Calculated properties

| Formula | Space group | Method | Result |
|---|---|---|---|
| Sr2Pt4Zn5 | Fmmm | DFT (r2SCAN) | Pt 5d PDOS per atom integrated over occupied states 9.4; Pt 5d-band center vs. EF (occupied states) -3.03 eV; Zn 3d PDOS per atom integrated over occupied states 10; Zn 3d-band center vs. EF (occupied states) -7.37 eV |
| Ti3Zn2In2 | Cmmm | DFT (r2SCAN) | shear modulus μ 67.4 GPa; Young's modulus 166 GPa; Poisson's ratio 0.23; density 6.89 g cm⁻³; incompressibility K 103 GPa; universal anisotropy factor AU 0.16 |
| TiNi6Al | P4/mmm | DFT (r2SCAN) | mean Bader effective charge QB of Ti 1.46 e; mean Bader effective charge QB of Ni -0.58 e; mean Bader effective charge QB of Al 2.02 e |
| Nd2ScSi2 | P4/mbm | DFT (r2SCAN) | mean Bader basin volume V_Bader of Nd 22.5 Å3; mean Bader basin volume V_Bader of Sc 18.7 Å3; mean Bader basin volume V_Bader of Si 28.6 Å3 |
| C6H4N3NaO3S | P21/c | r²SCAN+rVV10 shifted to the HSE06 gap | direct absorption onset at α = 1 μm⁻¹ 4.42 eV; theoretical optical absorption onset relative to Eg 0.07 eV; direct absorption onset at α = 10 μm⁻¹ 4.49 eV; direct absorption coefficient at 589 nm 0.00 per μm; ideal solar cell efficiency for a 0.5 μm thick absorber with direct absorption only 0.0 % |
| Pb2In3PaTe6 | C2/m | r²SCAN+rVV10 | mean Bader effective charge QB of Pb 0.75 e; mean Bader effective charge QB of In 0.55 e; mean Bader effective charge QB of Pa 1.83 e; mean Bader effective charge QB of Te -0.83 e |
| Ca2Pt3Al | R-3m | DFT (r2SCAN) | bulk modulus 125 GPa |
| C16H8O8Th | C2/c | r²SCAN+rVV10 | electron effective mass for density of states calculations 1.5 m_0; conduction band effective density of states Nc at 300 K 4.5e+19 per cm³; energy distance from the lowest conduction band to the next 0.13 eV; effective mass of holes 3.6 m_0; mdh* 4.2 m_0; effective density of states in the valence band at 300 K 2.1e+20 per cm³ |